DFT results

When Al on Mg's site in MgS [R3m] (site 3a at 0 0 0.22) is calculated with r²SCAN with HSE06 band edges (remark: further charges may be stable), the number of unpaired spins in charge state +1 is 0.00 and the number of unpaired spins in charge state 0 is 1. We ran r²SCAN with HSE06 band edges on a N-for-O substitution in ordered Mg0.75Zn0.25O [P-43m] and found that its number of unpaired spins in charge state +2 is 1, its number of unpaired spins in charge state +1 is 2, its number of unpaired spins in charge state 0 is 1 and its number of unpaired spins in charge state -1 is 0.00. We ran r²SCAN with HSE06 band edges on a vacant O site in Sn(SeO3)2 [P21/c] (crystallographic site 4e, x/a = 0.28, y/b = 0.16, z/c = 0.2) and found that its number of unpaired spins in charge state +2 is 0.00, its number of unpaired spins in charge state +1 is 1, its number of unpaired spins in charge state 0 is 0.00, its number of unpaired spins in charge state -1 is 1 and its number of unpaired spins in charge state -2 is 0.00. We ran r²SCAN with HSE06 band edges on a Ce-for-In substitution in ordered In0.5Ga0.5N [I-42d] (remark: further charges may be stable) and found that its number of unpaired spins in charge state +1 is 0.00 and its number of unpaired spins in charge state 0 is 1. When a vacant In site in brownmillerite-type Sr2In2O5 (4b site (0.25, 0.56, 0.03)) is calculated with r²SCAN with HSE06 band edges, the number of unpaired spins in charge state +1 is 0.00, the number of unpaired spins in charge state 0 is 1, the number of unpaired spins in charge state -1 is 0.00, the number of unpaired spins in charge state -2 is 1 and the number of unpaired spins in charge state -3 is 0.00. When Mg on Si's site in Cu2MgSiS4 [I-42m] is calculated with r²SCAN with HSE06 band edges (remark: further charges may be stable), the number of unpaired spins in charge state 0 is 2, the number of unpaired spins in charge state -1 is 1 and the number of unpaired spins in charge state -2 is 0.00. When F on Se's site in Cs3B6H12Se4Br [P63mc] (site 6c at 0.23 0.77 0.6) is calculated with r²SCAN with HSE06 band edges, the number of unpaired spins in charge state +1 is 0.00, the number of unpaired spins in charge state 0 is 1 and the number of unpaired spins in charge state -1 is 0.00. When antisite Se on the Zn sublattice in ordered Mg0.5Zn0.5Se [Cm] (2a site at (0.75, 0, 0.25)) is calculated with r²SCAN+rVV10 with HSE06 band edges (remark: further charges may be stable), the number of unpaired spins in charge state +2 is 0.00, the number of unpaired spins in charge state +1 is 1, the number of unpaired spins in charge state 0 is 0.00 and the number of unpaired spins in charge state -2 is 0.00. When interstitial Nb in Mg4Nb2O9 [P-3c1] is calculated with r²SCAN with HSE06 band edges, the number of unpaired spins in charge state -1 is 0.00. When an O-for-Se substitution in rock-salt BaSe [Fm-3m] is calculated with r²SCAN+rVV10 with HSE06 band edges, the number of unpaired spins in charge state +2 is 0.00, the number of unpaired spins in charge state +1 is 1 and the number of unpaired spins in charge state 0 is 0.00. We ran r²SCAN with HSE06 band edges on a vacant Al site in Al3O3N [R-3m] (3a site at (0, 0, 0)) (remark: further charges may be stable) and found that its number of unpaired spins in charge state -2 is 1 and its number of unpaired spins in charge state -3 is 0.00. When antisite S on the Ga sublattice in tetragonal AgGaS2 is calculated with r²SCAN with HSE06 band edges, the number of unpaired spins in charge state +1 is 0.00, the number of unpaired spins in charge state 0 is 1 and the number of unpaired spins in charge state -1 is 0.00. We ran r²SCAN with HSE06 band edges on Li at an interstitial site in rutile (TiO2) (remark: further charges may be stable) and found that its number of unpaired spins in charge state +1 is 0.00 and its number of unpaired spins in charge state 0 is 1. When N on O's site in MgCoBO4 [Pnma] (site 4c at 0.42 0.25 0.25) is calculated with r²SCAN with HSE06 band edges, the number of unpaired spins in charge state +1 is 0.00, the number of unpaired spins in charge state 0 is 1 and the number of unpaired spins in charge state -1 is 0.00. We ran r²SCAN with HSE06 band edges on a vacant O site in ZnAlON [Pmc21] (remark: further charges may be stable) and found that its number of unpaired spins in charge state +2 is 0.00, its number of unpaired spins in charge state +1 is 1 and its number of unpaired spins in charge state 0 is 0.00. When Y on Cd's site in CsCdBr3 [P63/mmc] is calculated with r²SCAN+rVV10 with HSE06 band edges, the number of unpaired spins in charge state +1 is 0.00, the number of unpaired spins in charge state 0 is 1 and the number of unpaired spins in charge state -1 is 0.00. We ran r²SCAN with HSE06 band edges on antisite S on the O sublattice in trigonal Y2O2S and found that its number of unpaired spins in charge state +1 is 1, its number of unpaired spins in charge state 0 is 0.00 and its number of unpaired spins in charge state -1 is 1. When a native N interstitial in α-Ge3N4 is calculated with r²SCAN with HSE06 band edges (remark: further charges may be stable), the number of unpaired spins in charge state +3 is 0.00, the number of unpaired spins in charge state +1 is 2, the number of unpaired spins in charge state -1 is 0.00 and the number of unpaired spins in charge state -3 is 0.00. We ran r²SCAN with HSE06 band edges on a La-for-Ca substitution in Ca2Pt3O8 [R-3m] (remark: further charges may be stable) and found that its number of unpaired spins in charge state +1 is 0.00 and its number of unpaired spins in charge state 0 is 1. When a native O interstitial in HfOS [P213] is calculated with r²SCAN with HSE06 band edges, the number of unpaired spins in charge state +2 is 0.00, the number of unpaired spins in charge state +1 is 1, the number of unpaired spins in charge state 0 is 0.00 and the number of unpaired spins in charge state -2 is 0.00. When a Cl-for-S substitution in Ba2TiS4 [P21/m] (crystallographic site 2e, x/a = 0.63, y/b = 0.25, z/c = 0.95) is calculated with r²SCAN+rVV10 with HSE06 band edges (remark: further charges may be stable), the number of unpaired spins in charge state +1 is 0.00 and the number of unpaired spins in charge state 0 is 1. We ran r²SCAN with HSE06 band edges on a vacant O site in Ca2V2O7 [C2/m] (crystallographic site 2c, frac. coords. [0, 0, 0.5]) (remark: further charges may be stable) and found that its number of unpaired spins in charge state +2 is 0.00, its number of unpaired spins in charge state +1 is 1 and its number of unpaired spins in charge state 0 is 0.00. We ran r²SCAN with HSE06 band edges on Cu at an interstitial site in MoO3 [P63/m] (remark: further charges may be stable) and found that its number of unpaired spins in charge state +3 is 2, its number of unpaired spins in charge state +2 is 1, its number of unpaired spins in charge state +1 is 0.00 and its number of unpaired spins in charge state 0 is 1. When antisite Zn on the Te sublattice in ordered Mg0.75Zn0.25Te [P-43m] is calculated with r²SCAN+rVV10 with HSE06 band edges (remark: further charges may be stable), the number of unpaired spins in charge state +2 is 0.00, the number of unpaired spins in charge state +1 is 1, the number of unpaired spins in charge state 0 is 0.00 and the number of unpaired spins in charge state -1 is 1.